Simulation summary

At the GLLB-SC level, rhombohedral CdZnTe₂ (#160) shows a calculated band gap of 1.43 eV.